Calculated properties

* bare NiAl(110), surface Ni atom (bonded to 6 Al and 4 Ni, and to Cl of the adsorbate; 0.2 Å below the adsorbate-free surface's top heavy atom; one of 2 alike) beside reacted Si2Cl6 (split into Cl5Si2 (on Ni) and Cl (on Al and Ni)), coverage 1.08 per nm²: RPBE ΔSCF on r2SCAN+rVV10 geometries (remark: its lab check passed, but had no case like this; other products may be lower) nickel 2p3/2 electron binding energy below the Fermi level after calibration against a single experimental peak 852.47 eV, XPS chemical shift of Ni 2p3/2 from the substrate component -0.40 eV
* bare NiSi(010), in the setting Pnma, whose b is the shortest axis, surface Ni atom (bonded to 4 Si, and to N of the adsorbate; 0.2 Å above the adsorbate-free surface's top heavy atom) beside intact adsorbed NF3, coverage 0.89 per nm²: r2SCAN ΔSCF on r2SCAN+rVV10 geometries (remark: its lab check passed, but had no case like this; the thin slab distorts; the surface is metastable, as it has a lower form; its calibration, in a metal, may not carry over; at best metastable, as a reacted form is lower) nickel 2p3/2 electron binding energy below the Fermi level after calibration against a single experimental peak 853.02 eV